DFT results

Crystal, System, Method, Remark, Result
a shorted capacitor of wurtzite AlN (0001) between NiAl(110) electrodes, "8 cation planes thick, CsCl-type NiAl strained to fit the film, abrupt single-domain model, polarized from bottom to top, with one N moved from the film's outermost layer into the electrode at the bottom interface, one per 42 Å², neutral cell, planes counted from the interface that the polarization points away from", r2SCAN+rVV10, not checked against measurements; the electrode is strained by up to 6.0%; an electrode reconstructed, out-of-plane polar cation-anion offset in cation plane 2 0.58 Å; out-of-plane polar cation-anion offset in cation plane 3 0.59 Å; out-of-plane polar cation-anion offset in cation plane 4 0.59 Å; out-of-plane polar cation-anion offset in cation plane 5 0.59 Å; out-of-plane polar cation-anion offset in cation plane 6 0.59 Å; out-of-plane polar cation-anion offset in cation plane 7 0.59 Å
"MFM capacitor at V = 0 (film: Pca21 ZrO2 (111), both electrodes: Ru (0001))", "6 cation planes thick, hcp Ru strained to fit the film, abrupt single-domain model, polarization counted from cubic fluorite, with 1 O removed for each outermost cation at its top interface, polarized away from the top interface, planes counted from the interface that the polarization points away from", r2SCAN+rVV10, not checked against measurements, out-of-plane polar cation-anion offset in cation plane 2 0.20 Å; out-of-plane polar cation-anion offset in cation plane 3 0.20 Å; out-of-plane polar cation-anion offset in cation plane 4 0.20 Å; out-of-plane polar cation-anion offset in cation plane 5 0.20 Å; out-of-plane polar cation-anion offset in cation plane 6 0.25 Å
ferroelectric Pca2_1 Hf0.5Zr0.5O2(001) film sandwiched between Ta-terminated TaN(111) electrodes under short-circuit conditions, "8 cation planes thick, ordered alloy, rock-salt TaN strained to fit the film, abrupt single-domain model, polarization counted from cubic fluorite, with 1/2 O removed and 1/2 N added for each outermost cation at its top interface, polarized away from the top interface, planes counted from the interface that the polarization points away from", r2SCAN+rVV10, not checked against measurements; an electrode reconstructed, out-of-plane polar cation-anion offset in cation plane 2 0.29 Å; out-of-plane polar cation-anion offset in cation plane 3 0.31 Å; out-of-plane polar cation-anion offset in cation plane 4 0.31 Å; out-of-plane polar cation-anion offset in cation plane 5 0.31 Å; out-of-plane polar cation-anion offset in cation plane 6 0.32 Å; out-of-plane polar cation-anion offset in cation plane 7 0.31 Å
polar o-Hf0.5Zr0.5O2(001) (space group Pca2_1) between ZrN(001) electrodes in short circuit, "8 cation planes thick, ordered alloy, rock-salt ZrN strained to fit the film, abrupt single-domain model, polarization counted from cubic fluorite, polarized from bottom to top, with one O moved from the film's outermost layer into the electrode at the top interface, one per 53 Å², neutral cell, planes counted from the interface that the polarization points away from", r2SCAN+rVV10, not checked against measurements, out-of-plane polar cation-anion offset in cation plane 2 0.35 Å; out-of-plane polar cation-anion offset in cation plane 3 0.28 Å; out-of-plane polar cation-anion offset in cation plane 4 0.29 Å; out-of-plane polar cation-anion offset in cation plane 5 0.29 Å; out-of-plane polar cation-anion offset in cation plane 6 0.29 Å; out-of-plane polar cation-anion offset in cation plane 7 0.28 Å